Within HSE, AgCuInGaSe$_{2}$Te$_{2}$ in No. 5 is found to have a computed band gap E$_{g}$ of 0.99 eV.

A neutral La interstitial in La3SnO2 in I4/mmm (30-atom cell) was studied in r²SCAN, where its largest displacement of a host atom equals 1.332 Å.